According to r2SCAN+D4+SOC, Li2CaAg2P2 (R-3m) has a volume of 17 Å³ per atom.
According to PBEsol+D3(BJ), Mg2SeI2 (P-3m1, #164) has a volume of 26 Å³ per atom.
According to PBEsol, InAl5Rb4 (Imm2, #44) has a volume of 32 Å³ per atom.
At the r2SCAN level, ZnAuNi2 (P4/mmm, #123) shows a volume of 13 Å³ per atom.
At the PBEsol level, Mg5Se4Te (I4/m, #87) shows a volume of 21 Å³ per atom.
According to SOGGA, In8Au4TiZr3 (I4/mmm, #139) has a volume of 20 Å³ per atom.
At the PBEsol level, Sc3LuC3 (Cc, #9) shows a volume of 14 Å³ per atom.
At the r2SCAN level, GaCuZr4 (P4/mcc, #124) shows a volume of 20 Å³ per atom.
At the PBEsol level, CuAg3Zn2Si2Te8 (C2) shows a volume of 28 Å³ per atom.
At the PBEsol level, Ni2SrGe (R-3m, #166) shows a volume of 19 Å³ per atom.
At the r2SCAN level, Cu2ZnGeTe4 (I-42m) shows a volume of 27 Å³ per atom.
At the SevenNet-0 (machine-learned potential) level, V2TiBaO8 (P-3m1, #164) shows a volume of 16 Å³ per atom.